{"compound": "substitutional Nb at a top-layer Si site of the Si-terminated TaSi₂(101̄2) surface", "method": "rev-vdW-DF2", "z(Nb) − z(top atoms of clean surface) [angstrom]": 0.31, "off-site displacement of Nb [angstrom]": 0.79, "r(Nb–nearest Si) [angstrom]": 2.52, "r(Nb–nearest Ta) [angstrom]": 2.64, "Nb Bader charge [e]": 0.37, "Δr_max (host atoms) [angstrom]": 0.20}